crystal & system & theory & nearest-neighbour Rh_ads–P_surf distance [Å] & shortest bond from adsorbate Rh to surface Rh [Å] & nearest-neighbour H_ads–Rh_surf distance [Å] & largest Rh-P bond length inside the adsorbate [Å] & largest F-P bond length inside the adsorbate [Å] & Rh–H bond length in the adsorbate [Å] \\
\hline
P-precovered Rh(111) (5.1 P per nm²) with adsorbed RhH(PF$_{3}$)$_{3}$ & simulation cell of 1.57 nm² in the surface plane & rev-vdW-DF2 & 2.46 & 2.89 & 1.83 & 2.28 & 1.58 & 1.92 \\